DFT results

crystal & symmetry & case & theory & result \\
\hline
monoclinic HfNi2Te3(001) surface & C2/m & 14.2 Å film & DFT-LDA & work function φ 4.71 eV \\
Ag2Cu & P4/mmm & neutral Ag-on-Cu antisite, 24-atom cell & r2SCAN meta-GGA & density of electronic states g(E) within roughly 0.4 eV on either side of the Fermi level 0.259 states/eV per atom \\